1. V2SeS3N6Cl4 (P1): optB88-vdW (remark: doubtful: it includes the strain energy of another functional's geometry) energy of mixing from VS2N3Cl2 and VSe2N3Cl2 in the P-1 structure -3.836 meV/atom